Calculated properties

crystal & symmetry & system & method & remark & calculated band gap [eV] \\
\hline
K2AuBr5 & I4mm, no. 107 & - & HSE06 hybrid DFT & - & 1.48 \\
Au5Ag2Cu(100) surface & I4/mmm, no. 139 & 4.0 Å thick & HISS & - & 0.00 \\
Fr4SbAs5 & Cm & - & HSE06 hybrid DFT & - & 0.94 \\
LaPdIn2 & - & slab cut parallel to the (001) plane, ca. 11 Å thick, outermost indium exchanged for tin & DFT (PBEsol) & - & 0.00 \\
Mo3Ga3B & Imm2 & - & DFT (PBEsol) & - & 0.00 \\
Ti2CO & - & slab cut parallel to the (110) plane, ca. 8 Å thick, outermost titanium exchanged for vanadium & DFT (PBEsol) & - & 0.00 \\
GaAl4P4As(100) surface & Imm2, no. 44 & 3.9 Å thick & N12-SX & - & 2.95 \\
InGaAs2 & - & (110) film, about 8 Å thick, with P for the outermost As & r2SCAN meta-GGA & - & 1.44 \\
InRhF6 & C2/m, no. 12 & 2D slab, 3-layer & HSE12 & - & 4.69 \\
Ni3Sn2 & R-3m & (10-11) surface, 4.4 Å film & DFT (PBEsol) & - & 0.00 \\
Al2Ga3N3As2 & C2, no. 5 & - & AK13 & - & 1.85 \\
Sb6S3Se2Te4 & Cm, no. 8 & - & PBEsol+D3(BJ) & - & 0.19 \\
Zn4O3S(100) surface & I-42m, no. 121 & 7.2 Å thick & HSE06 hybrid DFT & - & 1.16 \\
BaHfSe3(001) surface & Cmcm, no. 63 & 13.0 Å thick & DFT (PBEsol) & - & 0.73 \\
Ba2Ag3In6 & P-62m & (10-10) surface, 22.3 Å film & HSE06 hybrid DFT & - & 0.00 \\
Pd6Sb2P(10-10) surface & P-62m, no. 189 & 6.0 Å thick & SCAN+rVV10 & - & 0.00 \\
Co3NiO8 & R-3m, no. 166 & 2D slab, 2-layer & rVV10 & - & 0.00 \\
Ba8Ca & I4/mmm, no. 139 & - & HSE12s & - & 0.00 \\
Fe2Pt3(010) surface & Fdd2, no. 43 & 12.9 Å thick & DFT (PBEsol) & - & 0.00 \\
LuPd2Si & Pnma, no. 62 & - & r2SCAN+D3(BJ)-ATM & - & 0.00 \\
FeRh2In(110) surface & Fm-3m, no. 225 & 8.7 Å thick & r2SCAN meta-GGA & - & 0.00 \\
CaMgGe(100) surface & Pnma, no. 62 & 11.1 Å thick & GW (G0W0 from r2SCAN) & doubtful: the k-points may have missed a band edge, or a crossing of bands & 0.53 \\
Hf2CuGe & P21/m & (010) surface, 7.5 Å film & HSE06 hybrid DFT & - & 0.00 \\
DyAlO3(001) surface & Pnma, no. 62 & 10.3 Å thick & HSE06 hybrid DFT & - & 4.95 \\